[r2SCAN meta-GGA] HfZr2SnO8 (P2, #3): enthalpy of formation = -3.25 eV atom⁻¹
[r2SCAN+D4] TiBiH (P4/nmm, #129): bulk modulus = 47 GPa